DFT results

- intermetallic MgRhCuSn [F-43m]: r²SCAN+rVV10 enthalpy of formation -0.33 eV per atom